DFT results

formula	theory	remark	result
amorphous Hf54Y36Sr10 oxide	r²SCAN+rVV10	a learned potential made the glass	mass density 7.378 g/cm³; elastic modulus 127 GPa; cation coordination number (mean) 6.36; mean nearest-neighbour bond distance 2.224 Å; energy of formation from the elements -3.76 eV/atom
non-crystalline As$_{6}$Se$_{94}$	r²SCAN+rVV10	a learned potential made the glass	mass density 4.212 g/cm³; elastic modulus 11.6 GPa; CN_avg 2.06; mean nearest-neighbour bond distance 2.367 Å; energy of formation from the elements 0.0780 eV/atom
amorphous Hf70La30 oxynitride with 50% N	r²SCAN+rVV10	a learned potential made the glass	mass density 8.719 g/cm³; elastic modulus 127 GPa; cation coordination number (mean) 5.93; mean nearest-neighbour bond distance 2.270 Å; energy of formation from the elements -2.68 eV/atom
non-crystalline Ge$_{37}$As$_{17}$Se$_{46}$	a learned potential	-	mass density 4.536 g/cm³; atomic density 35.97 atoms/nm³; ⟨CN⟩ 2.927
non-crystalline Si$_{0.85}$B$_{0.15}$O$_{0.77}$N$_{0.77}$	r²SCAN+rVV10	a learned potential made the glass	mass density 2.646 g/cm³; elastic modulus 153 GPa; cation coordination number (mean) 3.85; mean nearest-neighbour bond distance 1.661 Å; energy of formation from the elements -1.86 eV/atom
non-crystalline 52.7Ta$_{2}$O$_{5}$·24.4ZnO·22.9TiO$_{2}$	r²SCAN+rVV10	a learned potential made the glass	mass density 7.050 g/cm³; elastic modulus 103 GPa; cation coordination number (mean) 5.51; mean nearest-neighbour bond distance 1.966 Å; energy of formation from the elements -2.93 eV/atom
amorphous Zn71Al29 oxide	r²SCAN+rVV10	a learned potential made the glass	mass density 4.729 g/cm³; elastic modulus 99.6 GPa; cation coordination number (mean) 4.20; mean nearest-neighbour bond distance 1.926 Å; energy of formation from the elements -2.11 eV/atom
amorphous Fe65P17B13Co5	DFT-r2SCAN	a learned potential made the glass	mass density 6.997 g/cm³; CN_avg 11.8; mean nearest-neighbour bond distance 2.481 Å; energy of formation from the elements -0.0972 eV/atom
amorphous As22Sn15Ge13Se50	r²SCAN+rVV10	a learned potential made the glass	mass density 4.859 g/cm³; elastic modulus 22.2 GPa; CN_avg 2.76; mean nearest-neighbour bond distance 2.542 Å; energy of formation from the elements -0.165 eV/atom
non-crystalline 64SnO$_{2}$·36ZnO	r²SCAN+rVV10	a learned potential made the glass	mass density 6.343 g/cm³; elastic modulus 117 GPa; cation coordination number (mean) 5.35; mean nearest-neighbour bond distance 2.046 Å; energy of formation from the elements -1.71 eV/atom
non-crystalline Ga$_{6}$As$_{24}$Te$_{46.2}$S$_{23.8}$	a learned potential	-	mass density 4.799 g/cm³; atomic density 32.56 atoms/nm³; ⟨CN⟩ 2.512
non-crystalline La$_{0.5}$Al$_{0.4}$Hf$_{0.1}$O$_{0.926}$N$_{0.416}$	r²SCAN+rVV10	a learned potential made the glass	mass density 5.662 g/cm³; elastic modulus 96.6 GPa; cation coordination number (mean) 5.36; mean nearest-neighbour bond distance 2.263 Å; energy of formation from the elements -2.85 eV/atom
a-Fe$_{63}$Ga$_{17}$B$_{20}$	DFT-r2SCAN	a learned potential made the glass	mass density 7.367 g/cm³; CN_avg 11.9; mean nearest-neighbour bond distance 2.492 Å; energy of formation from the elements -0.00801 eV/atom
a-Fe$_{68}$Si$_{11}$P$_{21}$	DFT-r2SCAN	a learned potential made the glass	mass density 6.746 g/cm³; CN_avg 11.6; mean nearest-neighbour bond distance 2.537 Å; energy of formation from the elements -0.151 eV/atom
non-crystalline 70SiO$_{2}$·30MgO	r²SCAN+rVV10	a learned potential made the glass	mass density 2.571 g/cm³; elastic modulus 82.0 GPa; cation coordination number (mean) 4.22; mean nearest-neighbour bond distance 1.760 Å; energy of formation from the elements -2.95 eV/atom
amorphous Si16Te52Se32	r²SCAN+rVV10	a learned potential made the glass	mass density 4.640 g/cm³; elastic modulus 15.0 GPa; CN_avg 2.38; mean nearest-neighbour bond distance 2.527 Å; energy of formation from the elements -0.101 eV/atom
a-Co$_{75}$Nb$_{10}$Si$_{15}$	DFT-r2SCAN	a learned potential made the glass	mass density 8.248 g/cm³; CN_avg 12.4; mean nearest-neighbour bond distance 2.551 Å; energy of formation from the elements -0.0550 eV/atom
amorphous Sn46In27Hf16Ga11 oxide	r²SCAN+rVV10	a learned potential made the glass	mass density 6.993 g/cm³; elastic modulus 125 GPa; cation coordination number (mean) 5.85; mean nearest-neighbour bond distance 2.088 Å; energy of formation from the elements -2.11 eV/atom
amorphous Al67B33 oxynitride with 24% N	r²SCAN+rVV10	a learned potential made the glass	mass density 2.747 g/cm³; elastic modulus 128 GPa; cation coordination number (mean) 3.93; mean nearest-neighbour bond distance 1.720 Å; energy of formation from the elements -2.50 eV/atom
non-crystalline Zr$_{0.54}$La$_{0.46}$O$_{1.493}$N$_{0.185}$	r²SCAN+rVV10	a learned potential made the glass	mass density 5.874 g/cm³; elastic modulus 103 GPa; cation coordination number (mean) 6.39; mean nearest-neighbour bond distance 2.311 Å; energy of formation from the elements -3.46 eV/atom
non-crystalline 78SiO$_{2}$·22ZrO$_{2}$	r²SCAN+rVV10	a learned potential made the glass	mass density 2.850 g/cm³; elastic modulus 69.5 GPa; cation coordination number (mean) 4.36; mean nearest-neighbour bond distance 1.748 Å; energy of formation from the elements -3.09 eV/atom
amorphous Ge19Se58Te23	r²SCAN+rVV10	a learned potential made the glass	mass density 4.576 g/cm³; elastic modulus 15.7 GPa; CN_avg 2.41; mean nearest-neighbour bond distance 2.459 Å; energy of formation from the elements -0.0774 eV/atom
non-crystalline SiO$_{0.317}$N$_{1.122}$	r²SCAN+rVV10	a learned potential made the glass	mass density 2.905 g/cm³; elastic modulus 210 GPa; cation coordination number (mean) 4.01; mean nearest-neighbour bond distance 1.724 Å; energy of formation from the elements -1.40 eV/atom
amorphous Al74Ta14Ti12 oxide	r²SCAN+rVV10	a learned potential made the glass	mass density 4.217 g/cm³; elastic modulus 144 GPa; cation coordination number (mean) 4.85; mean nearest-neighbour bond distance 1.855 Å; energy of formation from the elements -3.19 eV/atom